| Compound | Symmetry | System | lab value | Method | Result |
|---|---|---|---|---|---|
| pyrite-type NiS2 | Pa-3 | Pt substituting for Ni, 1 in 8 | - | DFT (PBEsol) | substitution energy 0.49 eV |
| Mg2Si | - | (110) film, about 11 Å thick, with Be for the outermost Mg | - | SCAN | computed band gap 0.00 eV |
| Sb4SSe5 | - | sheet | - | HSE06 hybrid DFT | computed widest gap near the Fermi level 0.912 eV; computed gap between filled and empty levels 0.912 eV |
| alpha-disodium disulfide(10$\bar{1}$0) surface | - | 17.7 Å thick | - | DFT (PBEsol) | ionization energy 3.78 eV |
| beta-trigermanium tetranitride(0001) surface | - | 4.6 Å thick | - | HSE06@PBE | ionization energy 6.91 eV |
| stannic sulfide(110) surface | No. 122 | 11.7 Å thick | SnS2 (P-3m1): ionisation energy 6.44 eV (single crystal, 300 K, slight surface contamination, possible band bending, XPS) | MS2 | ionization energy 6.74 eV |
| GeSi$_9$ | No. 160 | - | - | PET-OMAD-S (machine-learned potential) | shear modulus (Hill average) 49.52 GPa; Young's modulus (Hill average) 124.5 GPa; elastic constant C11 158.8 GPa; elastic constant C12 53.23 GPa; elastic constant C13 44.57 GPa; elastic constant C33 167.6 GPa |
| Sn2GeSiO8 | Cmm2 | neutral Sn vacancy (site 1 of 2), 24-atom cell | - | TPSS | net spin moment of the cell 3.994 μB; largest spin moment on one atom 0.478 μB |